Simulation summary

ordered Hf<sub>0.5</sub>Zr<sub>0.5</sub>O<sub>2</sub> [Pc], Sc substituting for Hf (Sc<sub>Hf</sub>), polar orthorhombic phase, Hf and Zr in alternate (001) planes, charge 0, spin 1/2, about C1 symmetry, nucleus: Hf with 7 O at 2.03 to 2.25 Å, 2.25 Å from the atom with the most spin | PBEsol on HSE06 geometries (remark: a lower, rearranged state exists; the isotropic part lacks core polarization) | isotropic ¹⁷⁷Hf hyperfine coupling a -11.7 MHz | axial ¹⁷⁷Hf hyperfine coupling b (A∥ = a + 2b) -0.34 MHz
monoclinic HfO<sub>2</sub> [P2<sub>1</sub>/c], complex of Zr substituting for Hf and the H interstitial (Zr<sub>Hf</sub>–H<sub>i</sub>), charge 0, spin 1/2, about C1 symmetry, nucleus: Hf with 7 O at 2.05 to 2.25 Å, 3.53 Å from the atom with the most spin | HSE06 hybrid DFT (remark: hardly checked against measurements for such a metal; this charge is never the stable one; the isotropic part lacks core polarization) | isotropic ¹⁷⁷Hf hyperfine coupling a 11.6 MHz | axial ¹⁷⁷Hf hyperfine coupling b (A∥ = a + 2b) -0.35 MHz